DFT results

When the reaction O-[C4H12NSi]* + WCl5 → O-WCl4* + [C4H12NSi]Cl at a full inhibitor layer of bis(dimethylamino)dimethylsilane (bound by SiMe2(NMe2)2 + H* → SiC4H12N* + C2H7N; 2.1 per nm²), less one molecule per cell, on amorphous SiO2 with 4.1 OH per nm² (1.45 nm² cell, gas at 10 Pa) is calculated with transition-state theory on r2SCAN+rVV10 (remark: not checked against measurements; one patch of a glass that a learned potential made; the reference layer relaxed to a lower form; the slab has a lower form; with estimated vibrations), the log10 of the net rate per site in s⁻¹, ignoring competing reactions (250 °C) is -13.6, the log10 of the net rate per site in s⁻¹, ignoring competing reactions (400 °C) is -10.7 and the log10 of the net rate per site in s⁻¹, ignoring competing reactions (550 °C) is -8.9.